Simulation summary

formula; symmetry; case; functional; remark; result
MgSc2Sn2; No. 127; -; DFT-LDA; -; density of states within about 0.2 eV of the Fermi level 0.429 states/eV per atom
Mg5In2Ga; No. 139; (100) surface, slab thickness = 4.5 Å; HSE; -; density of states within about 0.2 eV of the Fermi level 0.370 states/eV per atom
HfTiMoNi; No. 99; (110) surface, slab thickness = 4.5 Å; vdW-DF-C09; doubtful; density of states within about 0.2 eV of the Fermi level 1.176 states/eV per atom
Hf3RuZn2; No. 123; (110) surface, slab thickness = 4.6 Å; r²SCAN+SOC; -; density of states within about 0.2 eV of the Fermi level 1.376 states/eV per atom
A15 Mo; -; (001) surface, slab thickness = 5.6 Å; r²SCAN; -; density of states within about 0.2 eV of the Fermi level 1.336 states/eV per atom
ZrGa2Al3; -; (001) film, about 12 Å thick (on the ordered crystal's own axes), with Ge for the outermost Al; GGA-PBEsol; -; density of states within about 0.2 eV of the Fermi level 0.421 states/eV per atom
Cr4N; No. 43; (010) surface, slab thickness = 9.2 Å; DFT-LDA; -; density of states within about 0.2 eV of the Fermi level 1.027 states/eV per atom
NbPt4Pd2; C2/m; -; optPBE-vdW; -; density of states within about 0.2 eV of the Fermi level 0.779 states/eV per atom
Zr3PtCu2Al3; P-62m; (10-10) surface, 11.4 Å film; r²SCAN+SOC; -; density of states within about 0.2 eV of the Fermi level 0.597 states/eV per atom
Y2CuAl3; No. 194; (10-10) surface, slab thickness = 9.5 Å; r²SCAN; -; density of states within about 0.2 eV of the Fermi level 0.687 states/eV per atom
Gd2B3C2; No. 65; (010) surface, slab thickness = 13.6 Å; GGA-PBEsol; -; "density of states within about 0.2 eV of the Fermi level 0.389 states/eV per atom; spin polarisation near the Fermi level -16.93 %; largest spin moment on one atom 6.939 μB"
La2RhSn4; Amm2; (010) surface, 6.9 Å film; HSE; doubtful: the cell's symmetry or starting geometry may have kept it from a lower structure; density of states within about 0.2 eV of the Fermi level 0.666 states/eV per atom
YSc4; I4/mmm; (110) surface, 7.0 Å film; GGA-PBEsol; -; density of states within about 0.2 eV of the Fermi level 2.637 states/eV per atom
Ru3GaAl2; No. 65; (010) surface, slab thickness = 6.3 Å; r²SCAN+SOC; -; density of states within about 0.2 eV of the Fermi level 0.865 states/eV per atom
HfZrBiSb; No. 164; (11-20) surface, slab thickness = 8.2 Å; HSE12s; -; density of states within about 0.2 eV of the Fermi level 0.574 states/eV per atom
Ni4Au2Si7; No. 12; (001) surface, slab thickness = 22.4 Å; HSE; -; density of states within about 0.2 eV of the Fermi level 0.246 states/eV per atom
TaMo8; No. 139; -; r²SCAN+SOC; -; density of states within about 0.2 eV of the Fermi level 0.517 states/eV per atom
Co4PdNi; No. 38; -; GGA-PBEsol; -; "density of states within about 0.2 eV of the Fermi level 0.889 states/eV per atom; spin polarisation near the Fermi level -66.58 %; shear modulus (Hill average) 100.1 GPa; Young's modulus (Hill average) 262.1 GPa; largest spin moment on one atom 1.762 μB; Poisson's ratio (Hill average) 0.310"
HfTi2Se; -; (110) surface slab, around 10 Å in thickness, indices relative to the ordered structure's axes, outermost Ti exchanged for Mo; r²SCAN; -; density of states within about 0.2 eV of the Fermi level 0.716 states/eV per atom
U2Pt2In; No. 127; (100) surface, slab thickness = 3.8 Å; GGA-PBEsol; not the ground state; "density of states within about 0.2 eV of the Fermi level 2.596 states/eV per atom; spin polarisation near the Fermi level 56.69 %; largest spin moment on one atom 2.099 μB"
YSc8; No. 139; (110) surface, slab thickness = 6.9 Å; GGA-PBEsol; -; density of states within about 0.2 eV of the Fermi level 2.756 states/eV per atom
Ti2TaNbC3; R3m; (11-20) surface, 7.7 Å film; BLYP; -; density of states within about 0.2 eV of the Fermi level 0.560 states/eV per atom
TiTa2W8; No. 12; (100) surface, slab thickness = 15.6 Å; vdW-DF3-opt1; -; density of states within about 0.2 eV of the Fermi level 0.741 states/eV per atom
HfPd5Cu2; No. 139; -; r²SCAN+SOC; -; density of states within about 0.2 eV of the Fermi level 0.209 states/eV per atom
Hf3RhAu2Al3; P-62m; (10-10) surface, 17.3 Å film; vdW-DF-cx; -; density of states within about 0.2 eV of the Fermi level 0.521 states/eV per atom
La2PtAs2; No. 194; (10-10) surface, slab thickness = 7.5 Å; GGA-PBEsol; -; density of states within about 0.2 eV of the Fermi level 0.411 states/eV per atom
Mg3Y3IrZn2; No. 189; -; r²SCAN; -; density of states within about 0.2 eV of the Fermi level 1.047 states/eV per atom
FeNiCu2; No. 99; (110) surface, slab thickness = 3.5 Å; GGA-PBEsol; -; "density of states within about 0.2 eV of the Fermi level 0.856 states/eV per atom; spin polarisation near the Fermi level -68.22 %; largest spin moment on one atom 2.842 μB"
CrRu2Zn; P4/mmm; (110) surface, 4.1 Å film; r²SCAN; -; density of states within about 0.2 eV of the Fermi level 0.896 states/eV per atom
Ti2PtAl3; No. 65; (010) surface, slab thickness = 12.0 Å; r²SCAN; -; density of states within about 0.2 eV of the Fermi level 0.738 states/eV per atom
rock-salt ThC; -; (001) surface, slab thickness = 5.3 Å; rMS-RPBEl; -; density of states within about 0.2 eV of the Fermi level 0.263 states/eV per atom
YCo2In; No. 51; (001) surface, slab thickness = 14.1 Å; HSE; -; "density of states within about 0.2 eV of the Fermi level 0.347 states/eV per atom; spin polarisation near the Fermi level 28.17 %; largest spin moment on one atom 2.086 μB"